a single Zr adatom on Ru(10-10) by transition-state theory on r2SCAN+rVV10 with PBEsol's prefactor (remark: this method missed its lab check on barriers; the slab's magnetism may be an artefact) → rate per path of hopping in the easiest direction (25 °C) 5.2e+10 s⁻¹
single Cu adatom on the Al(111) surface alloy with 25 at.% Mg in the outermost layer by transition-state theory on PBEsol with r2SCAN+rVV10's prefactor (remark: not checked against measurements; the added element's arrangement is assumed) → rate per path of hopping in the easiest direction (25 °C) 73 s⁻¹, rate per path of hopping in the easiest direction (100 °C) 10000 s⁻¹, rate per path of hopping in the easiest direction (250 °C) 2.9e+06 s⁻¹, rate per path of hopping in the easiest direction (400 °C) 6.7e+07 s⁻¹
single W adatom on the Cu(111) surface alloy with 25 at.% Ge in the outermost layer by transition-state theory on r2SCAN+rVV10 (remark: not checked against measurements; the adatom is metastable, as it's lower once it enters or rearranges the surface; functionals disagree on its spin; the added element's arrangement is assumed; the prefactor is assumed, and may be tenfold off; only a scale, as the barrier is under 3 kT) → rate per path of hopping in the easiest direction (100 °C) 4.9e+11 s⁻¹, rate per path of hopping in the easiest direction (250 °C) 1.5e+12 s⁻¹, rate per path of hopping in the easiest direction (400 °C) 3e+12 s⁻¹
Ag/TiN(111) (single adatom, 1 ML NH adsorbed at next-layer N sites) by transition-state theory on RPBE with r2SCAN+rVV10's prefactor (remark: the same calculation in r2SCAN+rVV10 missed its lab check on barriers; an idealized termination; only a scale, as the barrier is under 3 kT) → rate per path of hopping in the easiest direction (25 °C) 3.7e+11 s⁻¹, rate per path of hopping in the easiest direction (100 °C) 4.1e+11 s⁻¹, rate per path of hopping in the easiest direction (250 °C) 4.6e+11 s⁻¹, rate per path of hopping in the easiest direction (400 °C) 5e+11 s⁻¹
a single P adatom on W(211) by transition-state theory on PBEsol (remark: the same calculation in r2SCAN+rVV10 missed its lab check on barriers) → rate per path of hopping in the easiest direction (25 °C) 370 s⁻¹, rate per path of hopping in the easiest direction (100 °C) 42000 s⁻¹, rate per path of hopping in the easiest direction (250 °C) 9.3e+06 s⁻¹, rate per path of hopping in the easiest direction (400 °C) 1.9e+08 s⁻¹